Calculated properties

We ran r2SCAN+rVV10 on the reaction Si-N + H2O → Si-OH + H-N of one molecule with one Si-N bond in hydrogenated amorphous silicon carbonitride (a-SiCN:H, 39 at.% H, Si₃₆N₂₂C₂₈H₅₄ cell) (at one 1.75 Å bond picked for a low transition state, with the attacked Si bonded to 1 H and 3 N, and the leaving N to 3 Si at angles of 113° and 122° to the bond, at the transition state) (remark: the glass is a bond-switching model; the highest of 2 saddles) and found that its Bader charge of the attacked Si is 2.99 e, its Bader charge of the leaving N is -2.18 e, its Bader charge of the molecule's O is -1.32 e and its Bader charge of the transferred H is 0.55 e.
When the reaction Si-Si + HF → Si-F + H-Si of one molecule with one Si-Si bond in hydrogenated amorphous silicon-carbon alloy (a-SiC:H) with 42 at.% H (model composition Si₄₀C₄₄H₆₀) (at one 2.4 Å bond picked as typical, with the attacked Si bonded to 1 H, 1 C and 2 Si, and the leaving Si to 3 C and 1 Si at angles of 89°, 111° and 119° to the bond, with the molecule beside it, before it reacts) is calculated with r2SCAN+rVV10 (remark: the glass is a bond-switching model), the Bader charge of the attacked Si is 1.06 e, the Bader charge of the leaving Si is 2.19 e, the Bader charge of the molecule's F is -0.78 e and the Bader charge of the transferred H is 0.71 e.
When the reaction Si-O + HBr → Si-Br + H-O of one molecule with one Si-O bond in porous methylated silica glass (SiCOH) containing two CH3 groups per three Si (modeled by Si₂₇C₁₈O₄₅H₅₄) (for one 1.61 Å bond taken as typical, leaving O linking 2 Si at 143°, attacked Si 4-fold coordinated by O, before uptake of the gas molecule) is calculated with r2SCAN+rVV10 (remark: the glass is a bond-switching model), the Bader charge of the attacked Si is 3.27 e and the Bader charge of the leaving O is -1.64 e.